Calculated properties

## delafossite CuGaO2, Mo_Cu defect, Mo doping level: 25%
PBEsol results
remark: doubtful: the moment doesn't fit the electron count, so bands are partly filled on this k-mesh
net spin moment of the cell: 4.872 μB
largest spin moment on one atom: 2.249 μB

## rhombohedral BaSrTl2I6 (R3), Va_I (q = 0) defect (site 1 of 2), calculated in a cell of 30 atoms
WC results
net spin moment of the cell: 1 μB
largest spin moment on one atom: 0.059 μB

## tetragonal Cu2CdGeTe4 (I-42m), Sc_Cd defect, 1 of 4 replaced
r2SCAN results
remark: doubtful
net spin moment of the cell: 0.261 μB
largest spin moment on one atom: 0.083 μB

## monoclinic Ga8P3As5 (Cm), Va_P (q = 0) defect (site 1 of 3), calculated in a cell of 32 atoms
HSE06 results
remark: doubtful
net spin moment of the cell: 0.000 μB
largest spin moment on one atom: 0.000 μB

## monoclinic RbKFe2Se4 (C2), P_Se defect (5-fold site), 1 of 16 replaced
r2SCAN results
net spin moment of the cell: 1 μB
largest spin moment on one atom: 3.414 μB

## Fe3O4 (Cmcm), Si substituting for Fe (site 1 of 2), 1 in 18
PBEsol results
remark: not the ground state; doubtful: the cells may be in different spin or electronic states, so their differences needn't come from the stated change
net spin moment of the cell: 65.79 μB
largest spin moment on one atom: 3.658 μB

## Na2Li2RuO4 (C2/m), Hg substituting for Li, 1 in 6
r2SCAN+rVV10 results
remark: not the ground state
net spin moment of the cell: 7 μB
largest spin moment on one atom: 1.392 μB

## ilmenite CdSnO3, Ru_Cd defect, 1 of 8 replaced
PBEsol results
remark: doubtful: the moment doesn't fit the electron count, so bands are partly filled on this k-mesh
net spin moment of the cell: 0.517 μB
largest spin moment on one atom: 0.439 μB

## ZnO2 (Pa-3), Al substituting for Zn, 1 in 16
r2SCAN+D4 results
net spin moment of the cell: 1 μB
largest spin moment on one atom: 0.061 μB

## InGaSe3 (C2/m), Hg substituting for Ga, 1 in 6
r2SCAN results
remark: doubtful: the moment doesn't fit the electron count, so bands are partly filled on this k-mesh
net spin moment of the cell: 0.561 μB
largest spin moment on one atom: 0.114 μB

## rhombohedral HgGeF6 (R-3), Ag_Hg defect, 1 of 4 replaced
PBEsol results
net spin moment of the cell: 1 μB
largest spin moment on one atom: 0.590 μB

## Cr3W4CN6 (P3m1), V substituting for W (site 3 of 4), 8.33% V
HSE06 results
remark: doubtful: the cells may be in different spin or electronic states, so their differences needn't come from the stated change
net spin moment of the cell: 20.09 μB

## monoclinic MgSnFeF6 (C2), O_i (q = 0) defect, calculated in a cell of 27 atoms
PBEsol results
net spin moment of the cell: 14 μB
largest spin moment on one atom: 3.823 μB

## cubic double perovskite Sr2AlTaO6, Bi_Sr defect, 1 of 8 replaced
PBEsol results
net spin moment of the cell: 1 μB
largest spin moment on one atom: 0.283 μB

## rhombohedral CaB2GeO6 (R-3), Cr_Ge defect, 1 of 4 replaced
r2SCAN results
net spin moment of the cell: 2 μB
largest spin moment on one atom: 1.814 μB

## ferroelectric orthorhombic HfO2, H_O defect (4-fold site), 1 of 16 replaced
AK13 results
net spin moment of the cell: 1 μB
largest spin moment on one atom: 0.248 μB

## MgAl2O4 spinel, Cu_Mg defect, Cu doping level: 25%
PBEsol+U results
net spin moment of the cell: 0.999 μB
largest spin moment on one atom: 0.724 μB

## BaTl2Cr2O8 (R-3m), neutral O interstitial, 26-atom cell
PBEsol results
net spin moment of the cell: 2 μB
largest spin moment on one atom: 1.312 μB

## Sn6SiO8 (F-43m), Re substituting for Sn, 8.33% Re
PBEsol results
net spin moment of the cell: 0.998 μB
largest spin moment on one atom: 0.794 μB

## trigonal Cd2Zn2SSe3 (P3m1), As_Se defect (next to 4 Zn), 1 of 12 replaced
r2SCAN results
remark: doubtful: the moment doesn't fit the electron count, so bands are partly filled on this k-mesh
net spin moment of the cell: 0.773 μB
largest spin moment on one atom: 0.213 μB

## tetragonal ZnTa2O6 (P4_2/mnm), Nb_Zn defect, 1 of 4 replaced
r2SCAN results
net spin moment of the cell: 2.924 μB
largest spin moment on one atom: 1.125 μB

## triclinic CdGa2Se2Te2 (P1), Va_Ga (q = 0) defect (site 2 of 2), calculated in a cell of 35 atoms
SOGGA results
net spin moment of the cell: 0.999 μB
largest spin moment on one atom: 0.262 μB

## Al3P2As (P-4m2), neutral Al vacancy (site 4 of 4), 48-atom cell
rSCAN results
remark: doubtful: the moment doesn't fit the electron count, so bands are partly filled on this k-mesh
net spin moment of the cell: 0.778 μB
largest spin moment on one atom: 0.083 μB

## trigonal MgZnMo2N4 (P-3m1), Va_N (q = 0) defect (next to 3 Mg and 3 Mo), calculated in a cell of 32 atoms
HSE06 results
net spin moment of the cell: 1 μB
largest spin moment on one atom: 0.280 μB